{"formula": "InGaAlAs3", "sg": "#156", "case": "[11-20] axis strained uniaxially by +1.5%", "xc": "SevenNet-0 (machine-learned potential)", "lowest zone-center optical phonon frequency (negative if imaginary) [1/cm]": 42.93}
{"formula": "rutile SnO2", "sg": "P42/mnm", "experiment": "band gap 3.6 eV (n-type)", "xc": "PBE+D3(BJ)", "computed electronic band gap [eV]": 1.0}